Crystal, Symmetry, System, Functional, Result
HfMoN2, P-6m2, "W substituting for Hf, 25% W", optB88-vdW, mean density of states in a window of roughly ±0.4 eV centred on EF 0.450 states/eV per atom
V3W3Mo2(010) slab, Immm, film thickness 10.9 Å, PET-OMat-S (machine-learned potential), surface formation energy 2.92 J/m²